Q: What does r2SCAN+rVV10 give for a Br atom (bonded to Al) of intact adsorbed AlBr3 on α-cristobalite SiO2(101) with 4.9 single silanols per nm² (coverage 0.61 per nm²)?
A: The bond length d(Br-Al) is 2.25 Å and the height h above the top non-H atom of the adsorbate-free slab is 2.8 Å.

Q: What does r2SCAN+rVV10 give for a Br atom (bonded to Al and 2 Ni of the surface; one of 2 alike) of reacted Br2 (split into 2 × Br (on Al and Ni)) on bare NiAl (110) substrate (adsorption density 1.08 nm⁻²) (remark: other products may be lower)?
A: The Br–Al bond length to the surface is 2.52 Å, the smallest r(Br–Ni) to a substrate atom is 2.54 Å, the longest Br–Ni bond length to the surface is 2.57 Å and the height h above the top non-H atom of the adsorbate-free slab is 1.9 Å.